Si₃N₄(0001) (β phase, NH₂: 6.0 nm⁻², NH: 6.0 nm⁻²), surface N atom (bonded to H and Si, and to Si of the adsorbate; donating an H bond to N; level with the adsorbate-free surface's top heavy atom) beside the adsorbed product of the step N-SiCl3* + NH3 → N-SiCl2(NH2)* + HCl (earlier: SiCl4 binds at N-H and loses Cl as HCl), coverage 0.67 per nm² by r2SCAN ΔSCF on r2SCAN+rVV10 geometries (remark: its lab check passed, but had no case like this; the product may have lower forms) -> binding energy Eb of the nitrogen 1s level with respect to the vacuum level of the surface without adsorbates (calibrated to one measured line) 401.48 eV, N 1s chemical shift referenced to the substrate's own N 1s line 1.06 eV, initial-state contribution to the N 1s core-level shift relative to the substrate peak 0.60 eV, N 1s core-level shift from the substrate line (final-state part only) 0.46 eV